First-principles data

A surface Hf atom (bonded to 6 O, and to O of the adsorbate; 1.6 Å below the adsorbate-free surface's top heavy atom) beside the adsorbed product of the step O-Hf(C5H5)(NMe2)2* + H2O → O-Hf(C5H5)(NMe2)(OH)* + HNMe2 (earlier: HfCp(NMe2)3 binds at O-H and loses NMe2 as HNMe2) on hydroxylated monoclinic HfO₂(1̄11) surface (2.3 terminal OH/nm², 2.3 bridging OH/nm²) (surface coverage 0.76 nm⁻²) was studied in r2SCAN ΔSCF on r2SCAN+rVV10 geometries (remark: its lab check passed, but had no case like this; its calibration, in a metal, may not carry over; the product may have lower forms; less sure for a transition metal in a compound), where its core-level Hf 4f7/2 binding energy (from the vacuum level of the adsorbate-free surface, calibrated to one measured line) equals 21.50 eV.